Simulation summary

Within r2SCAN, Hf5NbSi4 (P4/m) is found to have a unscreened plasma energy of free electrons of 3.77 eV, a least unscreened plasma energy over polarisations of 3.71 eV, a lowest plasmon of 18.69 eV, a sunlight absorbed by an opaque piece of 48 %, a daylight through a 10 nm film of 26 % and a width of hyperbolic range of 0.00 eV.
Within r2SCAN+rVV10, AgCu2TeSe4 (I-42m) is found to have a mean interband ε2 from 800 to 2500 nm of 12.